Q: What does r2SCAN+rVV10 give for palladium ditelluride in Cmc2$_1$?
A: The formation energy is -0.32 eV per atom.
Experimentally, PdTe2 (P-3m1) has a formation enthalpy of -75.75 kJ/mol (298.15 K, solution calorimetry).

Q: What does r2SCAN give for a random alloy of Sc0.5Y0.5VO4 in I41/amd?
A: The formation energy is -3.21 eV per atom.

Q: What does r2SCAN give for a disordered solid solution of CuAl$_{0.125}$Ga$_{0.875}$S$_2$ in I$\bar{4}$2d?
A: The formation energy is -0.74 eV per atom.

Task: estimate the r2SCAN+U+rVV10 result for CrIrBr6 in C2.
Answer: formation energy -0.69 eV per atom

Task: estimate the r2SCAN+rVV10 result for a random alloy of Ge0.857Pb0.143Te in R3m.
Answer: formation energy -0.09 eV per atom

Task: estimate the r2SCAN result for Bi$_3$IrO$_7$ in P$\bar{1}$.
Answer: formation energy -1.17 eV per atom

Q: What does r2SCAN give for CuLi$_2$P in P6$_3$/mmc?
A: The formation energy is -0.64 eV per atom.

Q: What does r2SCAN give for a disordered solid solution of ZnSn$_{0.5}$Si$_{0.5}$P$_2$ in I$\bar{4}$2d?
A: The formation energy is -0.32 eV per atom.